Calculations on a surface Ru atom (bonded to 9 Ru, and to 2 C and Ru of the adsorbate; 0.2 Å above the adsorbate-free surface's top heavy atom) beside reacted (benzene)(1,3-cyclohexadiene)ruthenium (split into C12H13Ru (on Ru) and H (on Ru)) on pristine Ru(0001) (adsorption density 0.99 nm⁻²) with PBEsol ΔSCF on r²SCAN+rVV10 geometries (remark: its lab check passed, but had no case like this; other products may be lower) yield a core-level Ru 3d5/2 binding energy (from the Fermi level, calibrated to one measured line) of 279.95 eV and a core-level Ru 3d5/2 binding-energy shift (relative to the substrate's own line) of -0.05 eV.